DFT results

Calculations on one impact of a neutral 50 eV Ar atom on free sheet of graphene (0° incidence, aimed 0.1 Å from the midpoint of the widest opening between the uppermost atoms, line of flight 1.32 Å from a top-layer C atom and 1.36 Å from a second top-layer C atom, T_slab = 0 K) with r2SCAN molecular dynamics (remark: not checked against measurements; one trajectory, not a mean) yield a number of the slab's bonds left broken of 0.00.
With r2SCAN molecular dynamics, we obtain for one impact of a neutral 15 eV Ar atom on monolayer of WSe2 (incident along the normal, aimed at a point 0.1 Å from the highest atom, which is Se, on a line that passes 0.10 Å from Se at the top and 1.81 Å from W 1.7 Å below the top, slab at 0 K) (remark: not checked against measurements; one trajectory, not a mean) a number of the slab's bonds left broken of 0.00.
Calculations on one impact of a neutral 35 eV Ar atom on Mo(110) + 0.5 ML O (3-fold hollow, 2×1) (normal incidence (polar angle 0°), aim point 0.1 Å from the centre of the widest inter-atomic gap at the top, impact parameters 1.57 Å to Mo 0.1 Å below the top and 1.60 Å to Mo 0.1 Å below the top, slab temperature 0 K) with r2SCAN molecular dynamics (remark: not checked against measurements; one trajectory, not a mean) yield a number of the slab's bonds left broken of 0.00.
Calculations on one impact of a neutral 50 eV Ar atom on GaN(0001) with an Cl to top-Ga ratio of 3:4 (along the surface normal, aimed 0.1 Å off the outermost atom (Cl), line of flight 0.13 Å from Cl located 2.1 Å above the top and 0.40 Å from Ga at the top, substrate at 0 K) with r2SCAN molecular dynamics (remark: not checked against measurements; one trajectory, not a mean) yield a number of the slab's bonds left broken (between the atoms that remain, after relaxing) of 6 and a number of new bonds in the slab (between the atoms that remain, after relaxing) of 3.
Calculations on one impact of a neutral 25 eV He atom on rearranged form of bare β-Si3N4(0001) (incident along the normal, on a line that passes 1.78 Å from N 0.8 Å below the top and 0.46 Å from Si 1.9 Å below the top, slab at 0 K) with r2SCAN molecular dynamics (remark: not checked against measurements; the pseudopotentials make the closest collision's repulsion too low; one trajectory, not a mean) yield a number of the slab's bonds left broken of 0.00.
Calculations on one impact of a neutral 15 eV Ar atom on clean amorphous InGaZnO₄ surface (perpendicular incidence, impact site 0.1 Å from the centre of the largest hollow among the top atoms, path missing O (1.8 Å below the top) by 1.13 Å and Zn (2.4 Å below the top) by 1.83 Å, slab temperature 0 K) with r2SCAN molecular dynamics (remark: not checked against measurements; one trajectory, not a mean; a learned potential made the glass) yield a number of the slab's bonds left broken (between the atoms that remain, after relaxing) of 3 and a number of new bonds in the slab (between the atoms that remain, after relaxing) of 4.